Computed values

| Formula | Space group | Theory | Result |
|---|---|---|---|
| Mg₄PdSb | C2/c | r2SCAN | mean Bader basin volume (Mg) 9.1 Å³; mean Bader basin volume (Pd) 41.9 Å³; mean Bader basin volume (Sb) 56.0 Å³ |
| Tb₂Pt₉Ge₃ | C2/c | r2SCAN | mean Bader basin volume (Tb) 14.6 Å³; mean Bader basin volume (Pt) 18.8 Å³; mean Bader basin volume (Ge) 12.0 Å³ |
| La₂Pd₂Zn | P4/mbm | r2SCAN | mean Bader basin volume (La) 22.6 Å³; mean Bader basin volume (Pd) 24.6 Å³; mean Bader basin volume (Zn) 24.2 Å³ |
| Fe₅AlSi₄ | P4/mmm | r2SCAN | mean Bader basin volume (Fe) 12.1 Å³; mean Bader basin volume (Al) 4.6 Å³; mean Bader basin volume (Si) 9.7 Å³ |
| KCr(CO3)2 | R-3 | r2SCAN+U | mean Bader basin volume (K) 19.4 Å³; mean Bader basin volume (Cr) 7.8 Å³; mean Bader basin volume (C) 3.2 Å³; mean Bader basin volume (O) 14.3 Å³ |
| VHSeS | R3m | r2SCAN+rVV10 | mean Bader basin volume (V) 8.1 Å³; mean Bader basin volume (H) 3.8 Å³; mean Bader basin volume (Se) 23.0 Å³; mean Bader basin volume (S) 21.6 Å³ |
| Sc2(SeO4)3 | P21/c | r2SCAN | mean Bader basin volume (Sc) 8.5 Å³; mean Bader basin volume (Se) 8.1 Å³; mean Bader basin volume (O) 17.3 Å³ |
| Y₂NiRuAl | Imm2 | r2SCAN | mean Bader basin volume (Y) 16.0 Å³; mean Bader basin volume (Ni) 22.4 Å³; mean Bader basin volume (Ru) 29.2 Å³; mean Bader basin volume (Al) 13.4 Å³ |
| Hf₃Ni₄Bi₂Sb₂ | I4̄2m | r2SCAN | mean Bader basin volume (Hf) 14.8 Å³; mean Bader basin volume (Ni) 16.6 Å³; mean Bader basin volume (Bi) 30.4 Å³; mean Bader basin volume (Sb) 26.7 Å³ |
| Tl₂MnSb₂Se₆ | C2/m | r2SCAN+rVV10 | mean Bader basin volume (Tl) 29.5 Å³; mean Bader basin volume (Mn) 11.5 Å³; mean Bader basin volume (Sb) 21.0 Å³; mean Bader basin volume (Se) 30.9 Å³ |
| YAuZnIn | F4̄3m | r2SCAN | mean Bader basin volume (Y) 15.2 Å³; mean Bader basin volume (Au) 26.1 Å³; mean Bader basin volume (Zn) 19.0 Å³; mean Bader basin volume (In) 21.1 Å³ |
| EuPtSi | P2₁3 | r2SCAN | mean Bader basin volume (Eu) 20.5 Å³; mean Bader basin volume (Pt) 30.5 Å³; mean Bader basin volume (Si) 15.1 Å³ |